Calculated properties

Task: estimate the RPBE//rev-vdW-DF2 result for the dissociation of adsorbed Hf(N(CH3)2)4 into adsorbed Hf(N(CH3)2)3 and N(CH3)2 on Hf/N-terminated HfN(100) (remark: this method puts whole depositions too far uphill; the program warned about an electronic state).
Answer: ΔE of reaction with adsorbates at infinite separation -0.70 eV

Task: estimate the PBE0-D3(BJ) result for the gas-phase reaction LaF3 + H2O → LaF2(OH) + HF (remark: not checked against measurements).
Answer: reaction enthalpy at 298 K 61.4 kJ/mol and entropy change of the reaction at 298 K and 1 bar 6 J/(mol K)

Q: What does harmonic transition-state theory on rev-vdW-DF2 give for the loss of one H atom from adsorbed CHCHCCHCHO to the Cu(111) surface, leaving CHCHCCHCO* and H* (remark: this method missed its lab check on barriers)?
A: The 200 °C forward rate constant, log10(k/s⁻¹) is 6.1, the 300 °C forward rate constant, log10(k/s⁻¹) is 7.4, the 400 °C forward rate constant, log10(k/s⁻¹) is 8.3 and the log10 of the reverse rate constant in s⁻¹ at 300 °C, per site at unit coverages is 10.1.

Q: What does r2SCAN+rVV10 give for one Xe atom in amorphous phosphosilicate with a 1:8 phosphorus-to-silicon atom ratio (represented by Si32P4O74) (bottleneck in one glass cell, saddle-point geometry, ring composition 9 Si + 1 P + 10 O, center-to-nearest-atom distance 2.21 Å in the unperturbed host, shortest contact r(Xe···O) = 2.89 Å) (remark: the glass is a bond-switching model)?
A: The harmonic wavenumber ν̃ of the highest-frequency guest mode in a rigid glass matrix is 160 cm⁻¹ and the guest harm. vib. freq. (2nd highest, glass fixed) is 100 cm⁻¹.